Simulation summary

[B3LYP-D4/C-PCM] aqueous-phase H2O2/HF oxidation of the Si–Si bond in a Si(SiH3)F2-SiH3 cluster representing silicon, microsolvated by 3 additional waters, 1 M etchant with its components preassociated, oxidation via a stepwise route (remark: this method missed its lab check): rise in G at 25 °C evaluated between the same two points as the ωB97M-V barrier = 59.1 kJ mol⁻¹
[B3LYP-D4/C-PCM] Ga–O bond cleavage in Ga(OH)F(H2O)-OGa(OH)2(H2O) (a cluster model of Ga2O3) by HF2⁻ in aqueous solution, explicit solvation by 3 further H2O, 1 mol dm⁻³ etchant, mechanism in which the metal first coordinates the new ligand (remark: this method missed its lab check; the metal has fewer neighbors than in many solids, so may react far more easily than its film; the metal may hold too few waters; ωB97M-V's barriers on metals are below measured ones; forms with a further bridge, which can be much lower, were left out): rise in G at 25 °C evaluated between the same two points as the ωB97M-V barrier = 33.4 kJ mol⁻¹